Formula & Space group & Case & Theory & Remark & Result \\
\hline
CuZnAl & No. 216 & - & DFT (r2SCAN) & - & magnetic moment per atom 0.00 μB/atom \\
BeZn$_5$P$_4$ & No. 59 & - & DFT (r2SCAN) & - & magnetic moment per atom 0.00 μB/atom \\
AgCu$_3$I$_4$(110) surface & No. 121 & - & DFT (r2SCAN) & - & γ$_{surf}$ 0.12 J/m² \\
Zr3SnO8 & P-4m2 & (201) surface & DFT (r2SCAN) & - & γ$_{surf}$ 1.14 J/m² \\
Ca$_{12}$RhCu$_{11}$As$_{12}$(10-10) surface & No. 189 & - & DFT (r2SCAN) & - & work function φ 4.00 eV \\
GdWO$_4$Cl & No. 12 & - & hybrid DFT (HSE06) & - & calculated E$_g$^dir 4.98 eV \\
Ga2AlS4 & P63/mmc & (0001) surface & band alignment in G0W0 (on r2SCAN's bands) & - & quasiparticle ionisation energy (IE) from G_0W_0 8.69 eV; EA (G0W0, most stable surface) 5.82 eV \\
AlSi$_{12}$C$_{12}$NH & No. 164 & - & hybrid DFT (HSE06) & - & calculated E$_g$^dir 1.70 eV \\
In$_2$Cr$_3$O$_{12}$ & No. 230 & Ag$_\text{i}$ center & DFT (r2SCAN) & may include the filling of a band & Ag–host binding energy for a single guest atom -0.43 eV \\
spinel Sn$_2$GeN$_4$ & - & - & r2SCAN+rVV10 & - & theoretical density 7.27 g/cm^3; energy above the convex hull of competing phases 106 meV atom⁻¹; cohesive energy per atom 4.30 eV per atom \\
GaVI$_3$(010) surface & No. 63 & against: Si & r2SCAN+rVV10 & - & ionization energy (IE) calculated with a semilocal XC functional 4.72 eV; semilocal EA 3.26 eV \\
LaV2CP2 & P4/mmm & - & DFT (r2SCAN) & - & theoretical density 5.90 g/cm^3; energy above the convex hull of competing phases 226 meV atom⁻¹; cohesive energy per atom 5.51 eV per atom; DOS at the Fermi level 0.47 per eV per atom \\
Y$_{12}$NbCo$_{35}$B$_{24}$ & No. 65 & - & DFT (r2SCAN) & the magnetic order is undecided & largest atom-resolved magnetic moment 0.69 μB; saturation magnetization 0.02 T; unsigned degree of spin polarisation at E$_F$ 0.00 % \\
Ge$_2$S$_3$ & No. 14 & - & DFT (r2SCAN) & - & average volume per atom 25.8 Å3/atom \\
NbSiSb & P4/nmm & - & DFT (r2SCAN) & - & average volume per atom 18.3 Å3/atom \\
Zr$_6$In$_2$N & No. 225 & - & DFT (r2SCAN) & the magnetic order is undecided & magnetic moment per atom 0.11 μB/atom \\
Sc$_7$O$_6$N$_3$ & No. 162 & V$_\text{N}$ (q = 0) center & DFT (r2SCAN) & - & vacancy-induced change in total magnetic moment 0.00 μB \\
Lu$_6$Pd$_{16}$In$_7$ & No. 225 & - & DFT (r2SCAN) & - & formation energy per atom -0.77 eV per atom \\
Ra$_2$PO$_2$N$_2$H & No. 62 & - & r2SCAN+rVV10 & - & theoretical density 7.38 g/cm^3; energy above the convex hull of competing phases -35 meV atom⁻¹; cohesive energy per atom 4.93 eV per atom \\
AuIn$_{11}$Si$_{12}$Se$_{36}$ & No. 5 & - & HSE06+D3 & - & calculated bandgap 0.92 eV \\
BeGaSiBN4 & I-4 & - & DFT (r2SCAN) & - & magnetic moment per atom 0.00 μB/atom \\
Ag$_3$Nb$_4$O$_{12}$ & No. 146 & V$_\text{O}$ (q = 0) center & DFT (r2SCAN) & - & vacancy-induced change in total magnetic moment -2.43 μB \\
KGeP & No. 160 & - & HSE06+D3 & - & average volume per atom 23.8 Å3/atom \\
NaLuPt$_6$Ag$_2$B$_2$(001) surface & No. 38 & - & DFT (r2SCAN) & - & γ$_{surf}$ 0.74 J/m² \\